DFT results

Si$_{2}$SnGe (space group P31m) by r2SCAN meta-GGA → ρ 4.267 g/cm3, ⟨d$_{NN}$⟩ 2.435 Å, a 7.045 Å, c-axis length 6.723 Å, Ge–neighbour distance averaged over the 4 closest atoms 2.471 Å, Sn–neighbour distance averaged over the 4 closest atoms 2.607 Å
MnFeCo$_{2}$ (space group Immm), (010) slab, d$_{slab}$ = 4.1 Å by DFT (PBE) → net magnetization 2.47 μB per atom
rock-salt lanthanum monoselenide by PBE+D3 → density of states N(E) averaged over approximately E$_{F}$ ± 0.4 eV 0.626 states/eV per atom
Pd$_{2}$Ni$_{3}$ (space group I4/mmm), (110) slab, d$_{slab}$ = 7.6 Å by DFT (PBE) → ⟨d$_{NN}$⟩ 2.458 Å, film thickness t from the outermost nuclear positions 5.934 Å, minimum atomic pair distance r$_{min}$ 2.373 Å
AgCl (silver(I) chloride) (space group P6$_{3}$mc), (10-10) slab, d$_{slab}$ = 3.6 Å by rSCAN → EA 3.55 eV; vs expt.: AgCl (Fm-3m): electron affinity = 3 eV
PbSiGe2 (space group P3m1), neutral Si vacancy, 36-atom cell by DFT (PBEsol) → density of states N(E) averaged over approximately E$_{F}$ ± 0.4 eV 0.219 states/eV per atom
KLaPdO3 (space group C2/m), (100) surface, 6.5 Å film by PBE0@PBE → valence band maximum below the vacuum level 4.59 eV
ZrSnSe$_{4}$ (space group P-3m1), gallium dopant on a tin site (Ga$_{\mathrm{Sn}}$), substitution level 1/4 by r²SCAN+D3(BJ) (remark: doubtful: the moment doesn't fit the electron count, so bands are partly filled on this k-mesh) → total spin moment per cell 0.882 μB, largest single-site spin moment (m$_{max}$) 0.076 μB